Calculated properties

Formula & Symmetry & System & Functional & Remark & Result \\
\hline
Ba$_{2}$Pb$_{2}$Zr$_{3}$NbO$_{12}$ & No. 107 & - & MACE-MPA-0 (machine-learned potential) & - & mean atomic volume 15 A^3/atom \\
TiSnS2Se2 & P3m1 & neutral Se vacancy (next to 3 Ti), 24-atom cell, from the pure elements & r2SCAN+D3(BJ) & - & ΔE$_{f}$ 2.3 eV \\
Sc3InAl2N6 & P4mm & neutral N interstitial, 48-atom cell & r2SCAN0 & - & calculated energy separation between the highest filled and lowest empty states 0.000 eV \\
HfSn$_{4}$S$_{10}$ & No. 12 & two-dimensional crystal, 1 layer & r2SCAN+rVV10 & doubtful: the k-mesh, or the interpolation on it, may be too coarse & hole eff. mass (directional harmonic avg.) 0.386 m₀ \\